formula & case & method & remark & E_a (relative to the adsorbed state) [eV] & ΔE‡ measured from the infinitely separated reactants [eV] & activation energy of the reverse reaction starting from the adsorbed products [eV] & overall energy barrier including desorption (largest rise from any state to a later one) [eV] \\
\hline
α-cristobalite SiO2(101) with single silanols (one OH per surface Si) at 4.9 per nm² & reaction O-Ni(C5H5)* + H2S → O-Ni(SH)* + CpH (co-reactant's ligand exchange; following O-H* + NiCp2 → O-Ni(C5H5)* + CpH; the grafted Ni is bonded to one O of the surface), surface cell area 1.63 nm² & rev-vdW-DF2//r2SCAN+rVV10 & r2SCAN+rVV10 missed its lab check on barriers; a spin crossing wasn't calculated & 0.84 & 0.11 & 1.06 & 1.68 \\